{"formula": "AlN(10-10) slab with each top Al terminated by a single NH2 and each top N by a single H", "case": "W atom (bonded to 6 F, and to N of the surface) of intact adsorbed WF6, coverage 1.08 per nm²", "xc": "r2SCAN ΔSCF on r2SCAN+rVV10 geometries", "remark": "not checked against measurements; at best metastable, as a reacted form is lower; a bond of the surface opens; less sure, as electrons probably drifted into a level that the hole pulls down; less sure for a transition metal in a compound", "core-level W 4f7/2 binding-energy shift (relative to W bonded to 6 F in gaseous WF6) [eV]": -5.36, "final-state (screening) part of the W 4f7/2 shift (relative to W bonded to 6 F in gaseous WF6) [eV]": -1.96}
{"formula": "bare (110)-oriented molybdenum surface", "case": "W atom (bonded to O and 4 Cl, and to 4 Mo of the surface) of intact adsorbed WOCl4, coverage 0.89 per nm²", "xc": "RPBE ΔSCF on r2SCAN+rVV10 geometries", "remark": "not checked against measurements; partly dissociated, with a bond stretched by over 18%; at best metastable, as a reacted form is lower; less sure for a transition metal in a compound", "core-level W 4f7/2 binding-energy shift (relative to W bonded to O and 4 Cl in gaseous WOCl4, after adding the adsorbate-free surface's work function) [eV]": -6.18}
{"formula": "bare TiSi2 (001) substrate (C54 phase)", "case": "W atom (in Cl4W; bonded to 4 Cl, and to 2 Si and 2 Ti of the surface) of reacted WCl5 (split into Cl4W (on Si and Ti) and Cl (on Ti)), coverage 0.64 per nm²", "xc": "RPBE ΔSCF on r2SCAN+rVV10 geometries", "remark": "not checked against measurements; the thin slab distorts; the surface is metastable, as it has a lower form; other products may be lower; about the mean of a spin-split line; less sure for a transition metal in a compound", "core-level W 4f7/2 binding-energy shift (relative to W bonded to 6 F in gaseous WF6, after adding the adsorbate-free surface's work function) [eV]": -9.88}
{"formula": "amino-functionalized (001) facet of monoclinic-phase HfO2, carrying 3.8 NH2 bridges and 3.8 OH bridges per nm²", "case": "W atom (in F5W; bonded to 5 F, and to N and O of the surface) of reacted WF6 (split into F5H2NW (with NH2 from the slab, on Hf and O) and F (on Hf)), coverage 0.95 per nm²", "xc": "PBEsol ΔSCF on r2SCAN+rVV10 geometries", "remark": "not checked against measurements; the surface is metastable, as it has a lower form; other products may be lower; less sure, as electrons probably drifted into a level that the hole pulls down; less sure for a transition metal in a compound", "core-level W 4f7/2 binding-energy shift (relative to W bonded to 6 F in gaseous WF6) [eV]": -4.38}